First-principles data

[r2SCAN+rVV10] amorphous HfO2 surface bearing 6.7 OH groups per nm², FC6H4NH2 adsorbed, in-plane cell area 1.19 nm² (remark: one patch of a glass that a learned potential made): change in surface dipole moment per simulation cell upon adsorption (positive when its positive end faces outward) = 0.17 e Å, zero-point energy correction to the adsorption energy = 0.08 eV, entropy of adsorption in the harmonic approximation at 250 °C and 1 bar = -197 J/(mol K)
[r2SCAN+rVV10] adsorbate-free amorphous Al2O3, HfCl4 adsorbed, in-plane cell area 1.11 nm² (remark: one patch of a glass that a learned potential made): change in surface dipole moment per simulation cell upon adsorption (positive when its positive end faces outward) = -0.34 e Å, zero-point energy correction to the adsorption energy = 0.03 eV, entropy of adsorption in the harmonic approximation at 250 °C and 1 bar = -188 J/(mol K)
[r2SCAN+rVV10] a-SiO2 with a Si-CH3 coverage of 4.1 nm⁻², Mo(CO)6 adsorbed, in-plane cell area 1.45 nm² (remark: one patch of a glass that a learned potential made; the slab may have a lower form): change in surface dipole moment per simulation cell upon adsorption (positive when its positive end faces outward) = -0.16 e Å, zero-point energy correction to the adsorption energy = 0.02 eV, entropy of adsorption in the harmonic approximation at 250 °C and 1 bar = -169 J/(mol K)
[r2SCAN+rVV10] bare Ru(0001) slab, butanethiol adsorbed, in-plane cell area 1.01 nm²: change in surface dipole moment per simulation cell upon adsorption (positive when its positive end faces outward) = 0.74 e Å, work function change upon adsorption = -1.34 eV, zero-point energy correction to the adsorption energy = 0.01 eV, entropy of adsorption in the harmonic approximation at 250 °C and 1 bar = -194 J/(mol K)
[r2SCAN+rVV10] amorphous TiO2 surface bearing 4.1 OH groups per nm², butylphosphonic acid adsorbed, in-plane cell area 1.46 nm² (remark: one patch of a glass that a learned potential made): change in surface dipole moment per simulation cell upon adsorption (positive when its positive end faces outward) = 0.20 e Å, zero-point energy correction to the adsorption energy = 0.09 eV, entropy of adsorption in the harmonic approximation at 250 °C and 1 bar = -250 J/(mol K)
[r2SCAN+rVV10] amorphous Si3N4 with 4.3×10¹⁴ cm⁻² NH2 and 4.3×10¹⁴ cm⁻² NH, H2O adsorbed on a full inhibitor layer of acetic acid (bound by AcOH + NH2* → C2H3O2* + NH3; 4.3 per nm²), in-plane cell area 1.16 nm² (remark: one patch of a glass that a learned potential made; the slab has a lower form): change in surface dipole moment per simulation cell upon adsorption (positive when its positive end faces outward) = -0.03 e Å, zero-point energy correction to the adsorption energy = 0.11 eV, entropy of adsorption in the harmonic approximation at 250 °C and 1 bar = -141 J/(mol K)
[r2SCAN+rVV10] amorphous Ta2O5 surface bearing 4.7 OH groups per nm², H2 adsorbed on a full inhibitor layer of acetylacetone (enol) (bound by Hacac + OH* → C5H7O2* + H2O; 3.1 per nm²), in-plane cell area 1.27 nm² (remark: one patch of a glass that a learned potential made; the slab has a lower form): change in surface dipole moment per simulation cell upon adsorption (positive when its positive end faces outward) = 0.00 e Å, zero-point energy correction to the adsorption energy = 0.05 eV, entropy of adsorption in the harmonic approximation at 250 °C and 1 bar = -68 J/(mol K)
[r2SCAN+rVV10] Cu2O(100) with 5.6×10¹⁴ cm⁻² bridging OH (copper native oxide model), MoF6 adsorbed, in-plane cell area 1.43 nm² (remark: a structure isn't fully relaxed; an electron probably moves on adsorption; the adsorbed molecule is an ion): change in surface dipole moment per simulation cell upon adsorption (positive when its positive end faces outward) = -0.86 e Å, zero-point energy correction to the adsorption energy = -0.01 eV, entropy of adsorption in the harmonic approximation at 250 °C and 1 bar = -132 J/(mol K)
[r2SCAN+rVV10] Si(100)-(2×1), with one H on each dimer atom, (2,4-dimethylpentadienyl)(ethylcyclopentadienyl)ruthenium adsorbed, 1.18 nm² cell (remark: crowded by its periodic images): change in surface dipole moment per simulation cell upon adsorption (positive when its positive end faces outward) = 0.33 e Å, zero-point energy correction to the adsorption energy = 0.01 eV, entropy of adsorption in the harmonic approximation at 250 °C and 1 bar = -189 J/(mol K)
[r2SCAN+rVV10] monoclinic ZrO2(-111), hydroxylated (4.5 bridging OH per nm²), (1-ethyl-1,4-cyclohexadiene)(ethylbenzene)ruthenium adsorbed, in-plane cell area 1.33 nm²: change in surface dipole moment per simulation cell upon adsorption (positive when its positive end faces outward) = 0.33 e Å, zero-point energy correction to the adsorption energy = 0.02 eV, entropy of adsorption in the harmonic approximation at 250 °C and 1 bar = -199 J/(mol K)
[r2SCAN+rVV10] bare Cu(111), isopropoxodimethylaluminium adsorbed, 0.88 nm² cell: change in surface dipole moment per simulation cell upon adsorption (positive when its positive end faces outward) = 0.33 e Å, work function change upon adsorption = -0.67 eV, zero-point energy correction to the adsorption energy = -0.03 eV, entropy of adsorption in the harmonic approximation at 250 °C and 1 bar = -195 J/(mol K)
[r2SCAN+rVV10] amorphous WO3 with 4.1 OH per nm² (a model of tungsten's native oxide), Mo(C6H6)2 adsorbed, 1.46 nm² cell (remark: an electron probably moves on adsorption; may be too low, as electrons probably enter the slab's coarsely sampled conduction band; one patch of a glass that a learned potential made; the adsorbed molecule is an ion): change in surface dipole moment per simulation cell upon adsorption (positive when its positive end faces outward) = 1.79 e Å, zero-point energy correction to the adsorption energy = 0.07 eV, entropy of adsorption in the harmonic approximation at 250 °C and 1 bar = -164 J/(mol K)